Simulation summary

theta-Al2O3, V_{Al}–H_{i} complex / r2SCAN meta-GGA / pairing energy (positive = bound) for V_{Al}′ + H_{i}• -> (V_{Al}–H_{i})×: 1.94 eV / pairing energy (positive = bound) for V_{Al}′′ + H_{i}• -> (V_{Al}–H_{i})′: 2.75 eV
monoclinic ZrO2 (space group P21/c), Mg on Zr's site next to Ta on Zr's site / PBE0 / pairing energy (positive = bound) for Mg_{Zr}′′ + Ta_{Zr}• -> (Mg_{Zr}–Ta_{Zr})′: 0.51 eV / pairing energy (positive = bound) for Mg_{Zr}′′ + Ta_{Zr}× -> (Mg_{Zr}–Ta_{Zr})′′: 0.11 eV
HfZrO4 (space group No. 7), Si_{Hf}–V_{O} complex, an ordered alloy / PBE0 (remark: some electrons of Si_Hf(-2) may be the host's own) / pairing energy (positive = bound) for Si_{Hf}′′ + V_{O}× -> (Si_{Hf}–V_{O})′′: 1.00 eV
alpha-quartz SiO2 (space group P3221), S on O's site next to interstitial Cu / HSE06 hybrid DFT / pairing energy (positive = bound) for EF at midgap: 0.51 eV / pairing energy (positive = bound) for neutral pair from neutral constituents: 0.62 eV
baddeleyite-type HfO2, H_{i}–N_{i} complex / PBE0 (remark: H_i–N_i(-2) can rearrange into a lower defect; the host may rearrange around H_i–N_i(-2); H_i–N_i can rearrange into a lower defect; N_i(-3) can rearrange into a lower defect; the host may rearrange around N_i(-3); N_i can rearrange into a lower defect) / pairing energy (positive = bound) for H_{i}• + N_{i}′′′ -> (H_{i}–N_{i})′′: 1.89 eV
β-Si3N4 (space group No. 176), Mg_{Si}–O_{N} complex / HSE06 hybrid DFT (remark: the host may rearrange around Mg_Si–O_N(-3); the host may rearrange around O_N(-3); some electrons of O_N(-3) may be the host's own) / pairing energy (positive = bound) for EF at the CBM: -1.69 eV
cubic Sc2O3, Zr_{Sc}–V_{O} complex / PBE0 / pairing energy (positive = bound) for Zr_{Sc}• + V_{O}•• -> (Zr_{Sc}–V_{O})•••: -0.86 eV / pairing energy (positive = bound) for Zr_{Sc}• + V_{O}• -> (Zr_{Sc}–V_{O})••: -0.43 eV / pairing energy (positive = bound) for Zr_{Sc}• + V_{O}× -> (Zr_{Sc}–V_{O})•: 0.11 eV / pairing energy (positive = bound) for Zr_{Sc}× + V_{O}× -> (Zr_{Sc}–V_{O})×: 0.47 eV / pairing energy (positive = bound) for Zr_{Sc}′ + V_{O}× -> (Zr_{Sc}–V_{O})′: 0.38 eV / pairing energy (positive = bound) for Zr_{Sc}′ + V_{O}′ -> (Zr_{Sc}–V_{O})′′: 0.25 eV
GaAs, Si_{As}–Si_{As} complex / HSE06 hybrid DFT / pairing energy (positive = bound) for EF at the VBM: 0.16 eV / pairing energy (positive = bound) for EF at midgap: -0.28 eV / pairing energy (positive = bound) for EF at the CBM: -0.28 eV / pairing energy (positive = bound) for neutral pair from neutral constituents: 0.16 eV
diamond cubic Si (space group Fd-3m), Ga on Si's site next to interstitial Cu / r2SCAN meta-GGA / pairing energy (positive = bound) for Ga_{Si}′ + Cu_{i}• -> (Ga_{Si}–Cu_{i})×: 0.54 eV
beta-Ga2O3, Cl_{O}–H_{i} complex / PBE0 / pairing energy (positive = bound) for Cl_{O}• + H_{i}• -> (Cl_{O}–H_{i})••: -0.35 eV
InGaZnO4 (space group No. 10), W_{In}–V_{Zn} complex, an ordered alloy / r2SCAN meta-GGA / pairing energy (positive = bound) for W_{In}•• + V_{Zn}′′ -> (W_{In}–V_{Zn})×: 1.66 eV
wurtzite GaN (space group P63mc), Al on Ga's site next to As on N's site / HSE06 hybrid DFT / pairing energy (positive = bound) for Al_{Ga}× + As_{N}• + h⁺ -> (Al_{Ga}–As_{N})••: -0.14 eV / pairing energy (positive = bound) for Al_{Ga}× + As_{N}• -> (Al_{Ga}–As_{N})•: -0.18 eV / pairing energy (positive = bound) for Al_{Ga}× + As_{N}× -> (Al_{Ga}–As_{N})×: -0.22 eV